Calculated properties

gas-phase ion-pair dissociation e⁻ + CF3NO → CF3N⁺ (rearranged) + O⁻ + e⁻, parent molecule: trifluoronitrosomethane by ωB97M-V//ωB97X-D3(BJ) (remark: not checked against measurements) => thermochemical onset at 0 K 14.65 eV
the gas-phase ion-pair formation e⁻ + Co(allyl)(CO)3 → Co(allyl)(CO)2⁻ + CO⁺ + e⁻ by B2GP-PLYP-D3(BJ)//ωB97X-D3(BJ) (remark: not checked against measurements; the double hybrid and the other functionals disagree; spin-contaminated) => thermochemical onset at 0 K 16.23 eV
ionizing collision of an electron with a free ZrCl4 molecule producing ZrCl3 + Cl⁺ + 2e by PBE0-D3(BJ)//ωB97X-D3(BJ) (remark: not checked against measurements) => thermochemical onset at 0 K 17.84 eV
EI fragmentation MoCl2(OH) + e⁻ → [OH]⁺ + MoCl2 + 2e⁻ (gas phase) by B2GP-PLYP-D3(BJ)//ωB97X-D3(BJ) (remark: not checked against measurements) => thermochemical onset at 0 K 17.25 eV
formation of the LaCl2⁺/F⁻ ion pair in electron collisions with free LaFCl2 molecules by r2SCAN-D4//ωB97X-D3(BJ) (remark: not checked against measurements) => thermochemical onset at 0 K 9.38 eV
gas-phase ion-pair formation e⁻ + SiMe(OMe)3 → Si(OMe)3⁺ + CH3⁻ + e⁻ by B2GP-PLYP-D3(BJ)//ωB97X-D3(BJ) (remark: not checked against measurements) => thermochemical onset at 0 K 10.08 eV
formation of the NbF2Cl2⁺/F⁻ ion pair in electron collisions with free NbF3Cl2 molecules by B2GP-PLYP-D3(BJ)//ωB97X-D3(BJ) (remark: not checked against measurements) => thermochemical onset at 0 K 9.49 eV
C2H⁺ formation from gas-phase C2HF (e⁻ + C2HF → C2H⁺ + F + 2e⁻), parent molecule: fluoroacetylene by CCSD(T)//ωB97X-D3(BJ) => thermochemical onset at 0 K 17.11 eV